According to HSE, the (0 1 0) facet of monoclinic NbP2 (niobium diphosphide) (space group C2/m, #12) (9.7-Å-thick slab) (remark: doubtful: it includes the strain energy of another functional's geometry) has a γ_surf of 2.03 J/m².